Q: What does hybrid DFT (HSE06) give for a defect pair of antisite C on the Si sublattice and a vanadium dopant on a Si site in 4H-silicon carbide (4H polytype, charge -1, spin 1, on the quasi-cubic site of Si and the quasi-cubic site of Si, about C1 symmetry, nucleus: Si with 4 C at 1.85 to 1.91 Å, 3.06 Å from the atom with the most spin) (remark: the isotropic part lacks core polarization)?
A: The ²⁹Si HFC Axx (principal value of smallest magnitude) is -17.0 MHz, the ²⁹Si hyperfine parameter A2 (principal values ordered by magnitude) is -17.4 MHz and the ²⁹Si principal hyperfine coupling constant of largest magnitude is -19.6 MHz.